- Na4LiAgAl2F12 in R3, (0001) surface: r²SCAN surface energy per unit area 0.41 J m-2
- Bi4Sc2In6Ga4O21 in Cm, (13-2) surface: r²SCAN surface energy per unit area 0.93 J m-2
- orthorhombic MgZnB₂₄C₄ in #44, (100) facet: r²SCAN surface energy per unit area 2.51 J m-2
- triclinic Na₅Ge₂Se₅ in #2, (120) facet: r2SCAN+rVV10 surface energy per unit area 0.41 J m-2
- cubic Ca₆CSb₂O in #225, (110) facet: r²SCAN (remark: may be polar) surface energy per unit area 1.38 J m-2
- CaGeAs2 in I-42d, (114) surface: r²SCAN surface energy per unit area 0.57 J m-2
- Be2PdO3 in P42/mmc, (201) surface: r²SCAN surface energy per unit area 1.38 J m-2
- CdZnAl4O8 in F-43m, (311) surface: r²SCAN (remark: may be polar) surface energy per unit area 1.66 J m-2